strontium bismuth iodide Sr2BiI (#166) by PET-OMAD-S (machine-learned potential) -> elastic stiffness c44 13.39 GPa, isotropic Poisson ratio (VRH) 0.253, polycrystalline longitudinal sound velocity 2.642 km/s, v_t (polycrystal) 1.520 km/s, θ_D from the mean sound velocity 147.8 K